Simulation summary

formula, space group, functional, result
V4Fe2O13, P2_1/c, r2SCAN+U, highest spin moment in any atom-centred sphere 4.00 μB; energy of the lowest competing magnetic order relative to the lowest altermagnetic order -3.5 meV per magnetic atom
IrRhSr2O8, P-1, r2SCAN meta-GGA, highest spin moment in any atom-centred sphere 0.82 μB
Sc5CoNi2In2, P4/mbm, r2SCAN meta-GGA, highest spin moment in any atom-centred sphere 1.28 μB; splitting between spin-up and spin-down bands averaged over the top 1 eV of filled states 0.022 eV; average spin splitting in the lowest 1 eV of unoccupied states 0.015 eV; largest transport spin polarization 0.0 %; energy of the lowest competing magnetic order relative to the lowest altermagnetic order 2.3 meV per magnetic atom
Cu6BiO8Br, Fm-3m, r2SCAN+U, highest spin moment in any atom-centred sphere 0.65 μB; energy of the lowest competing magnetic order relative to the lowest altermagnetic order -4.6 meV per magnetic atom
RuAu2F8, P-1, r2SCAN+rVV10, highest spin moment in any atom-centred sphere 1.44 μB
IrPb2KO6, Pnnm, r2SCAN meta-GGA, highest spin moment in any atom-centred sphere 0.62 μB; energy of the lowest competing magnetic order relative to the lowest altermagnetic order -4.2 meV per magnetic atom
RuCuBa2O6, I4/mmm, r2SCAN+U, highest spin moment in any atom-centred sphere 1.06 μB
IrGdGe2, Immm, r2SCAN meta-GGA, highest spin moment in any atom-centred sphere 7.09 μB
Al2Ga3V4, C2/m, r2SCAN meta-GGA, highest spin moment in any atom-centred sphere 1.54 μB
aeschynite-type WCrYO6, -, r2SCAN+U, highest spin moment in any atom-centred sphere 2.38 μB; splitting between spin-up and spin-down bands averaged over the top 1 eV of filled states 0.003 eV; average spin splitting in the lowest 1 eV of unoccupied states 0.007 eV; energy of the lowest competing magnetic order relative to the lowest altermagnetic order 0.8 meV per magnetic atom
NiLaBaS3, Cmcm, r2SCAN+rVV10, highest spin moment in any atom-centred sphere 0.85 μB
Ag3Cr3TiS8, Cm, r2SCAN meta-GGA, highest spin moment in any atom-centred sphere 2.73 μB
Mn2WB, Cmcm, r2SCAN meta-GGA, highest spin moment in any atom-centred sphere 1.86 μB; energy of the lowest competing magnetic order relative to the lowest altermagnetic order -80 meV per magnetic atom
Ca2FeSbO6, I4/m, r2SCAN+U, highest spin moment in any atom-centred sphere 4.00 μB
NiCu2PSe4, P1, r2SCAN meta-GGA, highest spin moment in any atom-centred sphere 0.77 μB
GaCoY2C, P4/mmm, r2SCAN meta-GGA, highest spin moment in any atom-centred sphere 1.45 μB
TcSrCl6, R-3, r2SCAN+rVV10, highest spin moment in any atom-centred sphere 2.05 μB
MoTaZn2O6, P2_1/m, r2SCAN+U, highest spin moment in any atom-centred sphere 1.73 μB; energy of the lowest competing magnetic order relative to the lowest altermagnetic order -2.1 meV per magnetic atom
Al2Mn, Pnma, r2SCAN meta-GGA, highest spin moment in any atom-centred sphere 2.98 μB; energy of the lowest competing magnetic order relative to the lowest altermagnetic order -98 meV per magnetic atom
Rh6CeSi4, P-6m2, r2SCAN meta-GGA, highest spin moment in any atom-centred sphere 0.30 μB
Pd5Cr, P-62m, r2SCAN meta-GGA, highest spin moment in any atom-centred sphere 3.31 μB
Cu2MnSc3, P4/mmm, r2SCAN meta-GGA, highest spin moment in any atom-centred sphere 3.94 μB
BaCoCO3F2, P6_3, r2SCAN+U, highest spin moment in any atom-centred sphere 2.56 μB; energy of the lowest competing magnetic order relative to the lowest altermagnetic order -3.6 meV per magnetic atom
VAt2, P-3m1, r2SCAN+rVV10, highest spin moment in any atom-centred sphere 2.72 μB